According to HSE06, interstitial H next to interstitial H in 4H-SiC (P63mc) (4H polytype, charge -1, spin 1/2, about C1 symmetry, nucleus: H with 3 Si at 1.90 to 1.97 Å and 3 C at 2.00 to 2.12 Å, part of the defect and with the most spin) (remark: this charge is never the stable one) has a ¹H principal hyperfine coupling constant (smallest in magnitude) of 1003 MHz, an intermediate-magnitude principal value of the ¹H hyperfine tensor of 1004 MHz and a strongest principal component of the ¹H hyperfine interaction of 1006 MHz.
According to HSE06, a H_i-Ag_Si pair in c-Si (charge -1, spin 1/2, about Cs symmetry, nucleus: H with 1 Si at 1.55 Å and 1 Ag at 1.76 Å, part of the defect, 2.92 Å from the atom with the most spin) (remark: not fully relaxed) has a ¹H principal hyperfine coupling constant (smallest in magnitude) of 0.31 MHz, an intermediate-magnitude principal value of the ¹H hyperfine tensor of 0.81 MHz and a strongest principal component of the ¹H hyperfine interaction of -4.06 MHz.